Calculated properties

compound & space group & method & remark & formation energy [eV per atom] & measured \\
\hline
Cs$_{2}$SeBr$_{6}$ & Fm-3m & DFT (LDA) & doubtful: it includes the strain energy of another functional's geometry & -1.28 & - \\
ZrO$_{2}$ & Pca2$_{1}$ & DFT (LDA) & doubtful: it includes the strain energy of another functional's geometry & -3.90 & ZrO2 (phase not stated): formation enthalpy = -1080 kJ/mol (298 K) \\
ordered Sb2S0.5Se0.5Te2 & Pm & PET-OMat-S+D3(BJ) (machine-learned potential) & - & -0.17 & - \\
MgHgZn$_{4}$O$_{6}$ & Cm & DFT (PBEsol) & - & -1.45 & - \\